With DFT (r2SCAN), we obtain for AlB2N3 in P63mc a lowest optical-branch frequency at the BZ center (negative for an imaginary mode) of 130.0 cm-1, a lattice thermal conductivity (κ_xx + κ_yy + κ_zz)/3 at 300 K of 86.80 W/m-K, a κ_lat ⊥ c at 300 K of 100.4 W/m-K, a lattice thermal conductivity parallel to c (300 K) of 59.54 W/m-K and a direction-averaged lattice contribution to the thermal conductivity at 300 K with every element isotopically pure of 91.57 W/m-K.
Measurements on unstrained HfO2 (monoclinic, P21/c) find a band gap of 5.8 eV. Calculations on monoclinic HfO2 in P21/c (+4.5% shear strain between [100] and [010]) with HLE17 yield a computed band gap E_g of 4.31 eV.
Calculations on ordered CdSnS₁.₅Se₀.₅ in R3m (fixed Pb₂Sn₂S₃Se cell) with TPSSh yield a computed band gap E_g of 0.77 eV.
With HSE12s, we obtain for A15 Mo₃Sn in Pm3̄n an electronic DOS in a window of about ±0.2 eV centered on the Fermi energy of 0.440 states/eV per atom.
Calculations on the silver platinum antimonide AgPtSb in F4̄3m (fixed CuPtSb cell) with DFT (PBEsol) (remark: doubtful: differences from other cells or methods may come from unequal k-meshes, smearings or other settings) yield an electron-phonon coupling strength λ of 2.421 and an electron mean free path λ (300 K) of 1.723 nm.
Calculations on HfGeSe₄ in I4₁/a (uniaxially strained by +2.4% along [100]) with DFT (r2SCAN) yield a computed band gap E_g of 0.00 eV.
With hybrid DFT (HSE06), we obtain for Al₄NP₂Sb in P4̄m2 a computed lowest direct bandgap of 0.799 eV.
Calculations on B₇P₂As₃Sb₂ in R3m ((112̄0) biaxial strain, ε = +2.4%) with DFT (PBEsol) yield an average in-plane normal stress (+ tensile, − compressive) of 7.475 GPa.
Calculations on ordered Mg₀.₇₅Cd₀.₂₅As₂ in C222 with DFT (r2SCAN) yield an incompressibility of 44 GPa.
With DFT-LDA, we obtain for the lanthanum ruthenium boride LaRu₂B₂ in Fddd a V/N of 14.5 Å^3/atom.
When BaTiO3 (P4mm) is measured, the smallest direct gap is 3.05 eV (tetragonal, single crystal, 298 K, from k^2 extrapolation, optical absorption edge). With hybrid DFT (HSE06), we obtain for tetragonal barium metatitanate a computed lowest direct bandgap of 3.743 eV.
With rVV10, we obtain for ordered Hf₀.₂Ti₀.₈S₀.₈Se₁.₂ in P3m1 an incompressibility of 38 GPa.